An atomically thin sheet of GaP was studied in LDA, where its EA equals 4.02 eV.
An atomically thin sheet of Bi2STe2 was studied in PBE0@PBE (remark: doubtful), where its EA equals 4.46 eV.
Within RPBE, an atomically thin sheet of GeS is found to have an EA of 3.17 eV.
Within PBE, an atomically thin sheet of GaHO2 is found to have an EA of 3.16 eV.
Within rSCAN, an atomically thin sheet of PtTe2 is found to have an EA of 4.14 eV.
Within PBE+D3(BJ), a sheet of Ge2SiP3 (+1.5% biaxial strain in its plane) is found to have an EA of 4.10 eV.
An atomically thin sheet of SnGeSSe (uniaxially strained by +2% along a shortest lattice vector, transverse dimensions unchanged) was studied in PBEsol, where its EA equals 3.77 eV.
A sheet of GeBiSbS4 was studied in PBEsol, where its EA equals 5.01 eV.
Within PBE, an atomically thin sheet of MoSSe (remark: doubtful) is found to have an EA of 4.49 eV.
Within PBE+D3(BJ), a sheet of BiSbTe3 is found to have an EA of 4.31 eV.
Within PBE, an atomically thin sheet of InGaSe2 (remark: doubtful) is found to have an EA of 4.30 eV.
An atomically thin sheet of Sn2S3Se (uniaxially strained by +1.5% along a shortest lattice vector) was studied in LDA, where its EA equals 5.53 eV.
An atomically thin sheet of Mo2SeS3 (in-plane strain: +0.8%, biaxial) was studied in LDA (remark: doubtful), where its EA equals 4.14 eV.
An atomically thin sheet of Sn2SSe3 was studied in HSE06@PBE (remark: doubtful), where its EA equals 5.11 eV.
An atomically thin sheet of CdH2O2 was studied in HSE06, where its EA equals 1.72 eV.
Within PBEsol, an atomically thin sheet of P (uniaxially strained by -0.8% along a shortest lattice vector) is found to have an EA of 4.29 eV.